Calculated properties

ωB97M-V//r²SCAN+rVV10 with a CCSD(T) cluster correction run on a-SiO2 surface, F surface density 4.1 nm⁻², ligand transfer F* + Si(CH3)4 → CH3* + SiF(CH3)3, which hands CH3 to a top Si atom (originally bonded to 3 O and 1 F), 1.45 nm² slab cell (remark: r2SCAN+rVV10 missed its lab check on barriers; one patch of a glass that a learned potential made) finished: intrinsic barrier from the adsorbed state = 2.85 eV, E_TS relative to the separated reactants = 2.34 eV, reverse activation energy from the adsorbed products = 2.89 eV, highest overall barrier between any state and a later state, with the desorption step counted = 2.85 eV
HSE06-D3(BJ)//r²SCAN+rVV10 with a CCSD(T) cluster correction run on Si(110) slab with the remaining surface sites capped by H atoms, reaction Si3H8(g) → Si3H7* + H* (dissociative adsorption) at two bonded surface atoms (bare Si and bare Si), A_cell = 1.25 nm² (remark: r2SCAN+rVV10 missed its lab check on barriers) finished: barrier height ΔE‡ referenced to the adsorbed reactant state = 0.51 eV, energy of the transition state with respect to the infinitely separated reactants = -0.14 eV, E_a (reverse) = 2.45 eV, effective barrier (largest climb from any state to a later one along the reaction path) = 0.51 eV